First-principles data

Calculations on an O dangling bond (backed by one Al) with Cl in place of the O near the interface of amorphous Al2O3 on monolayer MoS2 (0.3 Å into the amorphous Al2O3 from interface 2) with HSE06+D3(BJ) (remark: one site in one model; includes a wider rearrangement of the stack; not checked against measurements) yield a passivation reaction energy (negative if exothermic) exchanging atoms with Cl2 molecules and O2 molecules (Fermi level at mid-gap of monolayer MoS2) of -0.48 eV.

With r²SCAN+rVV10, we obtain for an O dangling bond (backed by two Hf) with Cl in place of the O near the interface of amorphous HfO2 on monolayer MoS2 (1.4 angstroms inside the HfO2 (amorphous) from interface 2) (remark: one site in one model; not checked against measurements) a passivation reaction energy (negative if exothermic) exchanging atoms with Cl2 molecules and O2 molecules (Fermi level at mid-gap of monolayer MoS2) of -0.30 eV.